Simulation summary

clean W(110) surface, H2O adsorbed on a full inhibitor layer of methanesulfonic acid (bound by MeSO3H → CH3SO3* + ½ H2; 6.1 per nm²), 1.48 nm² cell | transition-state theory on r2SCAN+rVV10 (remark: this method missed its lab check on layers' densities and losses; includes a rearrangement of the surface) | Ea(molecular desorption, 250 °C) in the Arrhenius rate law 1.26 eV | log10 of the frequency factor for molecular desorption in s⁻¹ at 250 °C 16.5 | log10[k_des,mol (s⁻¹)] at 150 °C 1.5 | log10[k_des,mol (s⁻¹)] at 250 °C 4.4 | log10[k_des,mol (s⁻¹)] at 350 °C 6.4 | log10[k_des,mol (s⁻¹)] at 450 °C 7.7
an isolated pair of neutral Zn and Os atoms, lowest electronic state found, head-on collision, by centre-of-mass energy | scalar-relativistic Hartree-Fock (remark: not checked against measurements; lacks spin-orbit coupling, which matters here) | apsis of the collision at 1 eV 2.222 angstrom | apsis of the collision at 3 eV 1.964 angstrom | apsis of the collision at 10 eV 1.681 angstrom | apsis of the collision at 30 eV 1.411 angstrom | apsis of the collision at 100 eV 1.115 angstrom
alpha-quartz silica [P3₂21], C substituting for O next to B substituting for Si (C_{O}–B_{Si}), charge +1, C1 symmetry, local vibrational mode: the highest of 4, mainly a stretch of O-C | r2SCAN (remark: its lab check passed, but had no case like this) | harmonic vibrational frequency 1488 cm⁻¹ | harmonic vibrational frequency with the defect's ¹¹B replaced by ¹⁰B 1489 cm⁻¹ | ω_harm (¹²C → ¹³C at the defect's C) 1454 cm⁻¹ | ω_harm (¹⁶O→¹⁸O, one O at 1.28 Å from defect C) 1453 cm⁻¹
CuAl₂ (copper dialuminide) [I4/mcm], hop of a host Cu atom into an adjacent Cu vacancy, 4.24 Å jump with fractional vector -0.5, -0.5, 0 | PBEsol (remark: not checked against measurements; the jump passes through an intermediate minimum) | migration energy Em 2.34 eV
HfSiO₄ in non-crystalline form, one H2 molecule, at one cell's bottleneck, in a ring of 4 Hf, 2 Si and 6 O atoms, centred 2 Å from the nearest atom of the undisturbed glass, closest contact H to O 2.10 Å, at the transition state | r2SCAN+rVV10 (remark: a learned potential made the glass) | rigid-host harmonic ω_max of the guest 4440 cm⁻¹ | 2nd highest guest harmonic frequency in the frozen-host approximation 760 cm⁻¹ | guest harm. vib. freq. (3rd highest, glass fixed) 460 cm⁻¹ | harmonic vibrational frequency of the guest's 4th highest mode with the glass atoms frozen 370 cm⁻¹ | harmonic vibrational frequency of the guest's 5th highest mode with the glass atoms frozen 280 cm⁻¹
TiAl (titanium aluminide) [P4/mmm], randomly distributed Ti_Al substitutional defects, 5.9 per 100 lattice sites, or 12% of the Al sites | r2SCAN on PBEsol geometries | approx. Ti share of PDOS(EF) 98 % | approx. Al share of PDOS(EF) 2 %
Si-Si bond cleavage in SiF₃-Si(SiH₃)₃ (a cluster model of silicon) by OH⁻ in aqueous solution, 3 further explicit waters, etchant at 1 mol/L, associative path | PBE0-D3(BJ)/SMD//B3LYP-D4 (remark: this method missed its lab check; in ωB97M-V/SMD it lies below a neighboring minimum, so is no barrier from that side) | G_rel of the 3rd TS (H transfer, T = 25 °C, zero at separated reactants) -46.7 kJ mol⁻¹
reaction [Hf(H₃SiO₄)(OH)₃(H₂O)₂](aq) ⇌ [Hf(H₃SiO₄)(OH)₄(H₂O)]⁻(aq) + H⁺(aq), ligand, in any protonation state: silicate | ωB97M-V/C-PCM//B3LYP-D4 with no outer waters and a literature proton hydration energy (remark: the same calculation in ωB97M-V/SMD missed its lab check) | dissociation constant (pKa, 25 °C) 5.7
gas-phase dissociative ionization e⁻ + Mo(CO)4(PMe3) → Mo(CO)4 + PMe3⁺ + 2 e⁻ | B2GP-PLYP-D3(BJ)//ωB97X-D3(BJ) (remark: not checked against measurements) | thermodynamic threshold energy at 0 K 9.79 eV
InGaZnO₄ (IGZO) [P2/m], interstitial Ga (Gaᵢ), Ga and Zn ordered in rows, charge +1, on the In site with 6 O at 2.15 to 2.21 Å, atom: O with 2 Ga at 2.01 Å, 1 In at 2.10 Å and 2 Zn at 2.20 to 2.45 Å, 2.1 Å from the defect | r2SCAN ΔSCF (remark: such values missed their lab check; metastable, as the same atoms form a lower defect) | ΔEB(O 1s) relative to the same site in the perfect lattice 0.75 eV | O 1s core-level binding energy shift relative to the average over O sites in the perfect crystal 1.01 eV | O 1s initial-state CLS vs. the equivalent site in defect-free bulk 1.00 eV | final-state relaxation contribution to the O 1s BE shift from the perfect-lattice value at the same site -0.25 eV
beta-Si3N4 [P63/m], C on Si's site next to Ti on Si's site, charge 0, Cs symmetry, local vibrational mode: the highest of 2, in a phonon gap | r2SCAN (remark: its lab check passed, but had no case like this; may lie within the host's longitudinal optical band) | harmonic vibrational frequency 763 cm⁻¹ | ω_harm (¹²C → ¹³C at the defect's C) 755 cm⁻¹ | harmonic LVM frequency for ¹⁵N instead of ¹⁴N at one nitrogen located 1.47 Å from the defect carbon 758 cm⁻¹
Si₄₀O₄₀N₁₈C₁₀H₁₄ model of amorphous SiOCN with 11 at.% hydrogen, reaction Si-N + H2O → Si-OH + H-N of one molecule with one Si-N bond, at one 1.73 Å bond picked as typical, with the attacked Si bonded to 2 O, 1 N and 1 C, and the leaving N to 3 Si at angles of 116° and 118° to the bond | PBE0-D3(BJ) on r2SCAN+rVV10 geometries (remark: the same calculation in r2SCAN+rVV10 missed its lab check on reaction energies; the glass is a bond-switching model; the attacked bond doesn't fully break) | reaction energy relative to the gas-phase molecule and the pristine glass (negative = exothermic) 0.89 eV
HBr_ads → Br_ads + H_ads on the (321) surface of molybdenum | harmonic transition-state theory on rev-vdW-DF2 (remark: this method missed its lab check on barriers; the saddle is mainly another motion than the bond's breaking) | log10 of the forward rate constant in s⁻¹ at 200 °C 12.2 | log10 of the forward rate constant in s⁻¹ at 300 °C 12.5 | log10 of the forward rate constant in s⁻¹ at 400 °C 12.6 | log10(k_rev/s⁻¹) at 300 °C, per site at unit coverages -10.9 | log10 of the reactive sticking probability at 300 °C 0.0
gas-phase dissociation ZnMe(OtBu) → Zn(OtBu) + CH3 | PBE0-D3(BJ)//ωB97X-D3(BJ) (remark: not checked against measurements) | BDE at 0 K 3.12 eV
gas-phase reaction ReCp(CO)2(NH3) → ReCp(CO)(NH3) + CO | a collision-limit estimate on CCSD(T)//PBE0-D3(BJ) (remark: not checked against measurements) | upper bound on log10(k∞/s⁻¹) at 200 °C -9.5 | upper bound on log10(k∞/s⁻¹) at 300 °C -4.6 | upper bound on log10(k∞/s⁻¹) at 400 °C -1.2
the second transition state in the aqueous cleavage of the Ge-O bond of GeF3-OGe(OH)3 (a cluster model of GeO2) by HF, 3 further explicit waters, etchant at 1 mol/L, associative path; at this point: Ge-O forms | ωB97M-V/SMD//B3LYP-D4 | Ge(central)–O(leaving) Wiberg index 0.71 | q_IAO(central Ge) 1.89 e | q_IAO(leaving O) -0.93 e | Wiberg bond index of the forming Ge–O bond 0.06